First-principles data

Crystal	Symmetry	Functional	Computed lowest direct bandgap [eV]
Cd₂MgSSe₂	Cmc2₁	DFT-PBEsol	1.367